Computed values

compound  space group  system  lab value  functional  remark  result
eta-Ti₄Cu₂O  -  -  -  DFT (r2SCAN)  -  bulk modulus 166 GPa
Ti₂TaSn  Fm-3m  -  -  DFT (r2SCAN)  -  maximum magnetic moment on an individual atom 0.64 μB; saturation magnetization 0.00 T; magnitude of the spin polarization at the Fermi level 0.00 %; energy of the lowest non-ferromagnetic order relative to the ferromagnetic state -7 meV per magnetic atom
Cu₂Cr₃TiS₈  R-3m  (01-15)-oriented surface  -  DFT (r2SCAN)  -  E_surf 0.8 J/m^2
Zr₂Ge  I4/mcm  -  -  DFT (r2SCAN)  -  mass per unit volume 7.05 g cm⁻³; formation energy ΔE_cp relative to the most competing phases -25 meV atom⁻¹; cohesive energy (E_coh) 5.89 eV atom⁻¹; electronic DOS g(E_F) 0.45 per eV per atom
Li₃BP₂O₈  P-1  -  density = 2.637 g/cm³ (triclinic, X-ray density)  DFT (r2SCAN)  -  mass per unit volume 2.64 g cm⁻³; formation energy ΔE_cp relative to the most competing phases 12 meV atom⁻¹; cohesive energy (E_coh) 5.42 eV atom⁻¹
KSmO₂  R-3m  -  -  hybrid DFT (HSE06)  4f levels left out  theoretical smallest direct gap 5.42 eV
Na₂MnTiS₄  P2/m  (010)-oriented surface  -  DFT (r2SCAN)  -  E_vac − E_F 4.5 eV
BiMg2O4  Fd-3m  -  -  DFT (r2SCAN)  -  net magnetic moment μ 0.0 μB/atom